DFT results

Q: What does DFT (LDA) give for GeTe (Pnma) (remark: doubtful)?
A: The formation energy from the elements is -0.1 eV atom⁻¹.
Measurements on GeTe (R3m) find a formation enthalpy of -33.5 kJ/mol.

Q: What does DFT-HSE06 give for Ba2ZrHfO6 (P4/mmm)?
A: The theoretical Eg (direct) is 5.014 eV.

Task: estimate the DFT (LDA) result for a 2D slab of SbVN2Cl2.
Answer: theoretical energy gap 0.0 eV

Q: What does DFT-PBEsol give for GaAl2 (I4/mmm) (at 5 GPa)?
A: The N(E) within ~0.2 eV of EF is 0.374 states/eV per atom.